{"compound": "CO adsorbed on zb-ZnS(110) with one H2S per top-layer Zn, 1/3 dissociated into SH and H", "system": "undissociated, 0.82 molecules/nm²", "method": "r2SCAN+rVV10", "remark": "the surface is metastable, as it has a lower form", "shortest adsorbate-surface C(ads)···S(surf) contact (non-bonded) [angstrom]": 3.49, "largest change in carbon-oxygen bond length on adsorption [angstrom]": 0.000}